[PBEsol] tetragonal perovskite barium titanate, neutral native oxygen interstitial (O_i), 30-atom supercell, elemental reference states: defect formation energy = 1.6 eV
[PBEsol+D3(BJ)] tetragonal Ba2CuHgS4 (space group P4/mmm), neutral mercury vacancy (VHg), 32-site supercell (remark: doubtful): density of states within about 0.4 eV of the Fermi level = 0.320 states/eV per atom
[PBEsol] monoclinic LiAsSe2 (space group C2/m), (110) face, film thickness 10.8 Å (remark: doubtful: the cells may differ in a second way, such as a distortion that only some of them made, so their differences needn't come from the stated change): surface energy = 0.1 J/m²
[r2SCAN] gold monosulfide, film with its surfaces parallel to the (10-10) planes, thickness of about 10 Å, with substitution of the outermost S by Te: work function = 5.2 eV
[HSE06] antimony selenide, substitutional iodine on the selenium site (ISe) (site 1 of 3) in a sheet, dopant: I, 8.33%: calculated gap between filled and empty levels = 0.793 eV, net spin moment of the cell = 1 μB, largest spin moment on one atom = 0.332 μB
[r2SCAN] Nb2Cr2CN (space group P4mm), W substituting for Nb (next to 4 C and 1 N), 1 in 8: substitution energy = 1.1 eV
[HSE06@PBE] Cd2HgS2Se (space group P3m1): calculated smallest direct gap = 0.959 eV
[PBE] orthorhombic HfZrTiN3 (space group Imm2): volume = 11 Å³ per atom
[PBE] orthorhombic ZrGe3Si2N8 (space group Imm2): lattice constant a = 5.839 Å, lattice constant b = 5.922 Å, lattice constant c = 8.327 Å
[HSE06@PBE] Si3N4, (0001) film, about 7 Å thick, with P for the outermost N: calculated smallest direct gap = 3.051 eV
[LDA] monoclinic Ta2PdSe6 (space group C2/m), 2D sheet, number of layers: 1: work function = 5.4 eV
[LDA] monoclinic NbWSeS3 (space group Cm) (remark: doubtful: it includes the strain energy of another functional's geometry): energy of mixing from NbWS4 and NbWSe4 in the Pm structure = -1.972 meV/atom
[PBE+D3(BJ)] 3R-MoSSe, 2D sheet, 4-layer stack (remark: doubtful: the gap is so narrow that the bands may be crossed or inverted): calculated smallest direct gap = 0.295 eV
[PBE] rhombohedral BeGePAs (space group R3m), (11-20) face, film thickness 5.7 Å: work function = 5.4 eV
[PBE+D3(BJ)] orthorhombic HfZrO3Te (space group Pmm2), 2D sheet, number of layers: 1 (remark: doubtful): ionization potential = 5.1 eV
[rSCAN] tetragonal WSi2 (space group I4/mmm), neutral N interstitial, 27-atom cell, Si-rich (remark: doubtful: it includes the strain energy of another functional's geometry): defect formation energy = 3.1 eV